Computed values

r²SCAN run on AlN (wurtzite), Zn content 8.33% and Zr content 8.33% of cation sites, (0001) film, in-plane biaxial strain +1%, a single quasi-random Al₄₀Zn₄Zr₄N₄₈ configuration (remark: not checked against measurements) finished: static permittivity perpendicular to c (at fixed strain) = 9.04, static permittivity along c (at fixed strain) = 12.06
GGA-PBEsol run on single Mo adatom on the Cu_0.75Au_0.25 top layer of Cu(100) (remark: the same calculation in r2SCAN+rVV10 missed its lab check on metal adatoms; the adatom is metastable, as it's lower once it enters or rearranges the surface; the added element's arrangement is assumed) finished: adsorption energy from the free atom (negative if bound) = -3.103 eV
r²SCAN run on a-InGaZnO₄, Zn atom (bonded to 5 O; 3.62 Å from the defect) at an O vacancy holding one H (charge +1; as H on metal; the missing O was bonded to 2 In and 1 Zn; nearest metals In at 2.1 Å, In at 2.1 Å, Zn at 2.3 Å, Ga at 2.9 Å and Zn at 3.1 Å) (remark: such values missed their lab check; a learned potential made the glass; the structure isn't a minimum in HSE06) finished: quadrupole coupling C_Q of ⁶⁷Zn = -15.1 MHz, field-gradient asymmetry η = 0.42
a collision-limit estimate on CCSD(T)//PBE0-D3(BJ) run on gas-phase reaction SiCl2(NH2)2 → SiCl(NH2)2 + Cl (remark: not checked against measurements) finished: log10 of an upper bound on the high-pressure rate constant in s⁻¹ (200 °C) = -35.2, log10 of an upper bound on the high-pressure rate constant in s⁻¹ (300 °C) = -26.0, log10 of an upper bound on the high-pressure rate constant in s⁻¹ (400 °C) = -19.6
PBEsol ΔSCF on r²SCAN+rVV10 geometries run on TiN(111) slab capped by a complete O plane in place of the next N plane, with one O–H bond per three capping O atoms, O atom (in CH3O3S, which has no bond to the surface; bonded to S; accepting an H bond from O; one of 3 alike) of reacted MeSO3H (split into CH3O3S (with no bond to the surface) and H (on O)), at a coverage of 1.08/nm² (remark: its lab check passed, but had no case like this; an idealized termination; other products may be lower; the hole is probably overscreened in this small cell) finished: core-level O 1s binding energy (from the Fermi level, calibrated to one measured line) = 532.05 eV
ωB97M-V//ωB97X-D3(BJ) run on the gas-phase dissociative electron attachment e⁻ + W(NO) → W + NO⁻ (remark: not checked against measurements; a ground state's spin is unsure; spin-contaminated) finished: thermochemical threshold energy at 0 K = 2.57 eV
r²SCAN run on scandium palladium silicide (Sc₅Pd₄Si₆) (Immm, orthorhombic), r2SCAN-relaxed structure, a < b < c finished: product ρλ of resistivity and mean free path (constant mean free path, along a) = 23.6 ×10⁻¹⁶ Ω m², product ρλ of resistivity and mean free path (constant mean free path, along b) = 40.3 ×10⁻¹⁶ Ω m², product ρλ of resistivity and mean free path (constant mean free path, along c) = 61.7 ×10⁻¹⁶ Ω m², product ρλ of resistivity and mean free path (constant mean free path, from the conductivity's mean over directions) = 36.0 ×10⁻¹⁶ Ω m²
scalar-relativistic MP2 run on single gas-phase pair of neutral S and Ti atoms, lowest electronic state found, head-on collision, vs. center-of-mass energy (remark: not checked against measurements) finished: distance of closest approach (at 1000 eV) = 0.4565 Å, distance of closest approach (at 3000 eV) = 0.2986 Å
r²SCAN ΔSCF run on quartz (silica) (P3₂21, trigonal), complex of a carbon substitutional on silicon and a fluorine substitutional on oxygen, charge +1, atom: C with 3 O at 1.28 to 1.29 Å, part of the defect (remark: such values missed their lab check) finished: initial-state part of the C 1s shift (relative to C on Si's site at charge 0) = 1.22 eV
HSE06 run on near-interface C_Si in SiO₂/4H-SiC (polar faces), z = 3.2 Å on the 4H-SiC side of interface 1 (Si-face (0001) 4H-SiC against SiO₂), bonded to 4 C atoms (remark: one site in one model; one charge is only metastable; this method missed its lab check) finished: transition level above valence band of 4H-SiC (+1/0) = -0.34 eV, transition level below conduction band of 4H-SiC (+1/0) = 3.47 eV, transition level above valence band of amorphous SiO2 (+1/0) = 1.79 eV, transition level below conduction band of amorphous SiO2 (+1/0) = 5.68 eV, transition level above valence band of 4H-SiC (0/-1) = 3.40 eV, transition level below conduction band of 4H-SiC (0/-1) = -0.26 eV
RPA+rSE@PBEsol//r²SCAN+rVV10 run on H2O adsorbed on hydroxylated monoclinic HfO2(-111), with 2.3 terminal OH, 2.3 bridging OH and 2.3 H2O per nm², coverage 0.76 × 10¹⁴ cm⁻², molecular state (remark: not checked against measurements) finished: adsorption energy (negative if bound) = -1.01 eV
rev-vdW-DF2 run on tungsten oxide (W₃O₈) (Pbam, orthorhombic) finished: shortest O-O distance = 2.359 Å, shortest O-W distance = 1.823 Å, shortest W-W distance = 3.287 Å
LAK on r²SCAN geometries run on amorphous Ga-Zn oxide (Ga:Zn = 2:1), O atom (bonded to 2 Ga and 1 Zn; 2.45 Å from the defect) at an O vacancy holding two H (charge 0; as two H on metals; the missing O was bonded to 3 Ga; nearest metals Ga at 1.6 Å, Ga at 2.2 Å, Ga at 3.1 Å, Zn at 3.2 Å and Ga at 3.3 Å) (remark: such values missed their lab check; a learned potential made the glass) finished: quadrupole coupling C_Q of ¹⁷O = 4.73 MHz
ωB97M-V//r²SCAN+rVV10 run on amorphous Al2O3 with 7.2 OH per nm², reaction [C4H10O3P]* + Mo(CO)6 → [C4H10O3P]Mo(CO)5* + CO at a full inhibitor layer of butylphosphonic acid (bound by BuPO3H2 + OH* → PC4H10O3* + H2O; 5.4 per nm²), less one molecule per cell,, 1.11 nm² cell (remark: not checked against measurements; one patch of a glass that a learned potential made; the reference layer relaxed to a lower form; the slab has a lower form) finished: reaction energy (from the separated reactants to the adsorbed products) = 1.02 eV, reaction energy (from the separated reactants to the separated products) = 1.01 eV
scalar-relativistic ωB97M-V run on single gas-phase pair of neutral N and Nb atoms, lowest potential curve found, separated-atom asymptote set to zero (remark: not checked against measurements) finished: interaction energy (0.45 Å apart) = 814.2 eV, interaction energy (0.5 Å apart) = 605.1 eV, interaction energy (0.6 Å apart) = 347.7 eV, interaction energy (0.7 Å apart) = 200.3 eV, interaction energy (0.8 Å apart) = 112.4 eV, interaction energy (0.9 Å apart) = 61.35 eV
GGA-PBEsol run on platinum (Pt) (Fm3̄m, cubic), freestanding NW (wire axis ∥ [110], D = 0.64 nm), 6 atoms in one repeat length finished: largest atomic magnetic moment = 0.39 μB, lowest atomic magnetic moment (negative if opposed to the largest) = 0.33 μB, net sum of the atomic magnetic moments (per 6-atom cell) = 2.22 μB